Calculations on the band of the antisymmetric deformation of SiH3 bonded to C (the higher in wavenumber of 2 such; one mode per cell) at the reacting site after the step SiH4(g) → SiH3* + H* (at two bonded surface atoms (bare Si and bare C)) on otherwise hydrogen-covered (11-20) face of 4H-SiC (1.1 nm² supercell) with rev-vdW-DF2 (remark: not checked against measurements; the product may have lower forms) yield an absolute IR intensity A per cell (E-field perpendicular to the surface) of 1.0 km/mol.